lone Mo adatom at a square-microfaceted A step on Al(111); r²SCAN+rVV10 (remark: this method missed its lab check on barriers; the adatom is metastable, as it's lower once it enters or rearranges the surface); hopping barrier on the upper terrace 0.129 eV; hopping barrier along the step's foot 0.634 eV; barrier for descending the step by a hop, from its upper edge 0.792 eV; Ehrlich-Schwoebel barrier by a hop (descent saddle less terrace saddle) 0.523 eV; Ehrlich-Schwoebel barrier by exchange (descent saddle less terrace saddle) -0.270 eV
single Mn adatom at a densely packed step edge of Pt(100); RPBE (remark: the same calculation in r2SCAN+rVV10 missed its lab check on barriers); hopping barrier on the upper terrace 0.813 eV; hopping barrier along the step's foot 0.547 eV; barrier for descending the step by a hop, from its upper edge 0.865 eV; Ehrlich-Schwoebel barrier by a hop (descent saddle less terrace saddle) 0.178 eV; barrier for descending the step by exchange, from its upper edge 0.670 eV; Ehrlich-Schwoebel barrier by exchange (descent saddle less terrace saddle) -0.018 eV